When NbW (Fd-3m) is calculated with HSE06 (remark: doubtful: it includes the strain energy of another functional's geometry), the E_f is -0.1 eV/atom.
When OScTi (P4/nmm) is calculated with PBEsol, the E_f is -2.0 eV/atom.
We ran vdW-DF2 on AlAs2Ga5Sb4 (P3m1) (remark: doubtful: it includes the strain energy of another functional's geometry) and found that its E_f is -0.1 eV/atom.
We ran r2SCAN on BrClF4K6 (C2/m) and found that its E_f is -2.6 eV/atom.
When Al2AuBaGe (I4mm) is calculated with LDA, the E_f is -0.6 eV/atom.
We ran HSE06 on AlIn4P2Sb3 (R3m) and found that its E_f is -0.3 eV/atom.
When CuPtS2 (Pmna) is calculated with r2SCAN, the E_f is -0.4 eV/atom.
When Al2Cu2SSe3 (C2) is calculated with r2SCAN, the E_f is -0.8 eV/atom.
We ran LDA on AlAsS3Se (P1) and found that its E_f is -0.4 eV/atom.
When RbKCdTe2 (I-4m2) is calculated with mBEEF, the E_f is -0.8 eV/atom.
When LaPt (Cmcm) is calculated with OFR2 (remark: doubtful: it includes the strain energy of another functional's geometry), the E_f is -1.2 eV/atom. In experiments on it, the formation enthalpy is -199 kJ/mol (298 K, high temperature calorimetry).
When HfN4V3 (I4/mmm) is calculated with BEEF-vdW, the E_f is -1.0 eV/atom.
When Ag2La4O (I4/mmm) is calculated with MACE-MPA-0 (machine-learned potential), the E_f is -0.9 eV/atom.
We ran PBEsol on PbSe4Zn3 (R3m) and found that its E_f is -0.5 eV/atom.
When RhCo2Al4 (R-3m) is calculated with vdW-DF2, the E_f is -0.6 eV/atom.
When Al2NP (Pmc21) is calculated with LDA (remark: doubtful: it includes the strain energy of another functional's geometry), the E_f is -1.0 eV/atom.